{"formula": "orthorhombic EuZn2", "sg": "Imma, #74", "xc": "r²SCAN", "plasma energy [eV]": 2.62, "RMS Fermi velocity [×10⁵ m/s]": 2.88, "λ × ρ0 [×10⁻¹⁶ Ω m²]": 22.6, "smallest principal plasma frequency [eV]": 2.36, "maximum plasma frequency [eV]": 2.85, "ρλ along the most favorable axis [×10⁻¹⁶ Ω m²]": 20.1}
{"formula": "BaIn2Ga", "sg": "Amm2", "xc": "r²SCAN", "ΔEf [eV/atom]": -0.44}
{"formula": "tetragonal La2CuIn8", "sg": "P4/mmm, #123", "xc": "r²SCAN", "main component Vzz of the EFG tensor at La [×10²¹ V/m²]": 0.84, "asymmetry parameter η of the La EFG tensor": 0.00, "absolute value of the nuclear quadrupole coupling constant of lanthanum [MHz]": 4.19, "position of the highest-frequency peak in the lanthanum NQR spectrum [MHz]": 0.898, "main component Vzz of the EFG tensor at Cu [×10²¹ V/m²]": -0.54, "asymmetry parameter η of the Cu EFG tensor": 0.00}
{"formula": "Mg2Cu2Au3", "sg": "Cmmm", "xc": "r²SCAN", "average net Bader charge per Mg atom [e]": 1.60, "average net Bader charge per Cu atom [e]": 0.13, "average net Bader charge per Au atom [e]": -1.15}
{"formula": "hexagonal CaNi2Cu3", "sg": "P6/mmm, #191", "xc": "r²SCAN", "3d orbital population per Ni atom (occupied states)": 9.1, "occupied Ni 3d band center relative to the Fermi level [eV]": -1.23, "3d orbital population per Cu atom (occupied states)": 9.8, "occupied Cu 3d band center relative to the Fermi level [eV]": -3.02}
{"formula": "Sc4InSiC2", "sg": "P-6m2", "xc": "r²SCAN", "main component Vzz of the EFG tensor at In [×10²¹ V/m²]": -30.7, "asymmetry parameter η of the In EFG tensor": 0.00, "absolute value of the nuclear quadrupole coupling constant of indium [MHz]": 573, "position of the highest-frequency peak in the indium NQR spectrum [MHz]": 95.5, "main component Vzz of the EFG tensor at Si [×10²¹ V/m²]": -10.5, "asymmetry parameter η of the Si EFG tensor": 0.00}
{"formula": "monoclinic Hf5MoN6", "sg": "C2/m, #12", "xc": "r²SCAN", "remark": "metallic, and in good metals electrons carry most of the heat", "ratio of bulk to shear moduli (K/G)": 1.92, "speed of longitudinal sound waves [km s⁻¹]": 6.08, "transverse sound velocity [km s⁻¹]": 3.37, "mean acoustic wave velocity [km s⁻¹]": 3.75, "Debye temperature (ΘD) [K]": 497, "lower limit of lattice thermal conductivity [W/mK]": 1.4}
{"formula": "monoclinic Na2Pu2TiSe6", "sg": "C2/m, #12", "xc": "HSE", "computed bandgap [eV]": 0.80}